Calculated properties

(113)-oriented W3SeS5 surface (Cmc21, no. 36) by r2SCAN+rVV10 (remark: may be polar) -> surface energy σ 1.26 J m-2